formula & system & method & remark & result \\
\hline
F-covered GaN(10-10) at a coverage of 8.1 F atoms/nm², starting from the clean surface & 0.99 nm² slab cell & r²SCAN+rVV10 & a rebuilt layer, which a real surface needn't reach; from a provisional projection & mean ICOHP of the intact back bonds to N before the modification (surface Ga bonded to 1 F of the added atoms) -6.15 eV; mean ICOHP of the intact back bonds to N after the modification (surface Ga bonded to 1 F of the added atoms) -6.09 eV \\
interstitial hydrogen in amorphous tin zinc oxide (Sn:Zn = 1:1) & model 4 (155 atoms/cell) & HISS + transition-state theory with r²SCAN prefactors & a learned potential made the glass; the activation energy is too high, to judge by measurements on In-Ga-Zn oxides & log10 of the defect's diffusivity in cm²/s (charge +1, at 100 °C) -19.8; log10 of the defect's diffusivity in cm²/s (charge +1, at 200 °C) -15.8; log10 of the defect's diffusivity in cm²/s (charge +1, at 300 °C) -13.3; log10 of the defect's diffusivity in cm²/s (charge +1, at 400 °C) -11.6 \\
zircon (ZrSiO$_4$) & calcium substitutional on zirconium (CaZr) & r²SCAN with HSE06 band edges + a polaron self-interaction correction & a charge may not be stable & zero phonon line (electron capture at charge -1) 5.10 eV; relaxation energy (electron capture at charge -1) 1.12 eV; mean phonon energy (electron capture at charge -1) 79 meV; lower bound on the Huang Rhys factor (electron capture at charge -1) 14.2; classical barrier to nonradiative capture (electron capture at charge -1) 3.52 eV; emission width at 300 K (electron capture at charge -1) 0.74 eV \\
(100)-oriented δ-ZnCl$_2$ surface & reaction Zn* + Cl* + H2O(g) → Zn(OH)* + HCl(g) at a top Zn atom (originally bonded to 4 Cl), 1.82 nm² slab cell & ωB97M-V//r²SCAN+rVV10 & not checked against measurements & reaction energy of the ligand's uptake 0.41 eV \\
loss of one Cl atom from adsorbed Hf(NH$_3$)Cl$_2$ to the Hf/N-terminated HfN(100) surface, leaving Hf(NH$_3$)Cl* and Cl* & - & RPBE//rev-vdW-DF2 & - & activation barrier from the adsorbed reactant 0.90 eV \\
c-boron nitride & tungsten in an interstitial position ($\mathrm{W_{i}}$), charge state q = 0 & r²SCAN + T-matrix and Boltzmann transport & this method missed its lab check & lattice thermal conductivity at 300 K (1e17 defects/cm³) 802 W/(m K); lattice thermal conductivity at 300 K (1e18 defects/cm³) 729 W/(m K); lattice thermal conductivity at 300 K (1e19 defects/cm³) 464 W/(m K); lattice thermal conductivity at 300 K (1e20 defects/cm³) 147 W/(m K) \\
aqueous-phase acid hydrolysis by H$_3$O⁺ of the Si–O linkage in gallium silicate modeled as the cluster SiF$_3$-OGa(OH)$_2$(H$_2$O) & with 3 extra explicit water molecules and 1 M etchant, via an associative route & LC-ωPBE-D3(BJ)/SMD//B3LYP-D4 & this method missed its lab check; in ωB97M-V/SMD it lies below a neighboring minimum, so is no barrier from that side; includes the metal's uptake of water; the metal may hold too few waters; forms with a further bridge, which can be much lower, were left out & Gibbs energy of the second transition state relative to the separated reactants (H transfer, 25 °C) 7.7 kJ/mol \\
Sc/H co-substituted polar orthorhombic HfO$_2$, Sc at 3.12% of the cation sublattice and H at 1.56% of the anion sublattice & zero pressure, single Hf$_{31}$ScO$_{63}$H SQS realization, uniform (no nucleation or domain walls) switching through the tetragonal phase & LDA & the same calculation in r2SCAN+rVV10 missed its lab check; real films switch at far lower fields & intrinsic coercive field from the path's steepest slope (forward) 18.7 MV/cm; intrinsic coercive field from the path's steepest slope (backward) 18.2 MV/cm \\